We ran r2SCAN with independent particles and HSE06's gap, at long wavelengths on Cu2CdSiTe2Se2 (space group Fmm2) and found that its long-wavelength birefringence in the independent-particle approximation is 0.123 and its n(0) (IPA) is 2.96.